Computed values

## rhombohedral InSbO$_3$ [R3m, rhombohedral]
hybrid DFT (HSE06) results
computed min. direct gap: 4.94 eV
computed E$_{gap}$ with SO coupling: 4.18 eV

## Na2Te5 [P-1]
r2SCAN, of the electrons alone, at long wavelengths results
linear birefringence: 2.145
optical refractive index: 4.140

## Ba2PtHg [Fm-3m]
DFT-PBEsol results
logarithmic average phonon frequency ω$_{log}$: 5.5 meV
λ$_L$ (clean limit): 47 nm
clean-limit coherence length: 501 nm
spread of SC gap Δ(k) over the FS: 26 %
product λ⟨ω²⟩ of EPC constant and mean square phonon frequency: 31 meV²

## cubic K$_3$CuI$_4$ [I-43m, cubic]
r2SCAN+rVV10 results
net spin moment: 0.00 μB per atom

## cubic Ir$_4$Zn$_3$Ge [Im-3m, cubic]
DFT-PBEsol results
mean linear thermal expansion coefficient at room temperature (full QHA, PBEsol): 10.6 10⁻⁶/K
absolute ratio of negative- to positive-Grüneisen mode contributions to thermal expansion at room temperature (PBEsol): 0.0 %

## rhombohedral ScZr$_3$Fe$_8$ [R3m, rhombohedral]
DFT (r2SCAN) results
theoretical density: 7.15 g cm⁻³
ΔE vs. competing phases: -1 meV atom⁻¹
cohesive energy E$_c$: 5.07 eV/atom
DOS(E$_F$): 0.52 per eV per atom

## NaTlTeO3 [Iba2]
r2SCAN+rVV10 results
theoretical density: 6.43 g cm⁻³
cohesive energy E$_c$: 3.74 eV/atom

## rhombohedral TlYTe$_2$ [R-3m, rhombohedral]
DFT (r2SCAN) results
E$_f$: -1.26 eV/atom